DFT results

TiMoRu₂ (P4/mmm) / MACE-MPA-0 (machine-learned potential) / volume per atom: 14.5 Å3/atom
CdZnTe₂ (P4̄m2), (001) in-plane biaxial strain of -3% / SevenNet-0 (machine-learned potential) / volume per atom: 32.1 Å3/atom
Li₂TaNbO₆ (R3̄) / LDA / volume per atom: 10.2 Å3/atom
W2C (Pbcn), -0.8% biaxial strain in the (001) plane / MACE-MPA-0 (machine-learned potential) / volume per atom: 12.6 Å3/atom